Simulation summary

r²SCAN+rVV10 gives Nb4GaC2 (niobium gallium carbide) [R-3m] a density of states N(E) averaged over approximately EF ± 0.2 eV of 0.399 states/eV per atom.
N12 gives Ni2MnGa [I4/mmm] (at 15 GPa) a total magnetic moment per atom of 0.94 μB/atom. Measurements on Ni2MnGa (phase not stated) at ambient pressure find a saturation moment per atom of 1.04 μB (ground-state moment).
r2SCAN gives Ca3P2O8 [Cmce] a harmonic mean of the directional hole effective masses of 2.907 m_0.
PBEsol predicts that TaNbPd4 [Cmmm] has an average volume per atom of 15.6 Å³/atom.
BEEF-vdW gives intermetallic Ba2RhPdSn4 [Amm2] (at 6 GPa) a density of states N(E) averaged over approximately EF ± 0.2 eV of 0.441 states/eV per atom.
WC gives ordered Cd0.75Zn0.25S0.5Te0.5 [P3m1] (remark: doubtful: it includes the strain energy of another functional's geometry) a formation enthalpy of -0.47 eV atom⁻¹.
LDA gives C6H22Br4N2Sn [P-1] (at 3 GPa) a harmonic mean of the directional hole effective masses of 2.174 m_0.
r2SCAN predicts that Al4B3P3As4 [R3m] (+1.5% [0001] uniaxial strain) has a calculated band gap of 0.69 eV.